Computed values

near-interface Ge dangling bond with two Si and one Ge back-bonds at SiO2 on strain-relaxed Si0.5Ge0.5(001), 0.9 Å into the Si0.5Ge0.5 from interface 1, total charge 0, reaction: Ge• + H2S → Ge-SH + H | HISS + transition-state theory with a kT/h prefactor (remark: one path at one site in one model; the released atom ends up bonded, not free; r2SCAN's zero-point terms may not suit the hybrids; not checked against measurements) | log10 k_f (k_f in s⁻¹, ZPE-corrected) at 125 °C 2.2 | log10 k_f (k_f in s⁻¹, ZPE-corrected) at 400 °C 6.8 | base-10 logarithm of the reverse rate constant (s⁻¹) including zero-point energy at 125 °C 6.4 | base-10 logarithm of the reverse rate constant (s⁻¹) including zero-point energy at 400 °C 9.3
thermal ALD of iridium films on Ir(111) from Ir(CH2CHCH2)(CO)3, with HCHO as the second reactant, doses: 10 Pa for 2 s then 100 Pa for 10 s, with 5 s purges | a mean-field microkinetic model on r²SCAN+rVV10//rev-vdW-DF2 (worse than guessing on published processes) (remark: this model missed its lab check; the model has no sink for the precursor's carbon, so any that stays limits growth; self-limited growth, with solid C favoured; growth that counts as self-limited may still rise with the dose) | net Ir growth per cycle at 300 °C 9.4 atoms/nm²
clean Cu(111) surface, O atom (bonded to C and Si, and to Cu of the surface) of intact adsorbed SiPh(OMe)3, adsorbate coverage of 0.67 per nm² | r²SCAN on r²SCAN+rVV10 geometries | O Bader charge (ground state) -1.40 e | QTAIM charge of O in the presence of the core hole, including the hole's charge -0.82 e | screening electrons gained by the adsorbate with the core hole (Bader count, which overstates charge transfer) 0.41
amorphous In-Ga-Zn oxide (In:Ga:Zn = 1:4:1), O atom (neighbours Ga at 1.85 Å (which has 3 O), Ga at 1.89 Å (4 O), Ga at 1.90 Å (5 O); 2.15 Å from the defect) at an O vacancy holding one H (charge +1; as H on metal; the missing O was bonded to 3 Ga; nearest metals Ga at 1.7 Å, Ga at 1.9 Å, Ga at 2.4 Å, Ga at 3.6 Å and Ga at 3.8 Å) | HSE06 ΔSCF on r²SCAN geometries (remark: not checked against measurements; a learned potential made the glass; without the cell's charged background, about 0.2 eV higher per unit of positive charge) | O 1s core-level shift (CLS) from the mean O binding energy in the pristine film 0.53 eV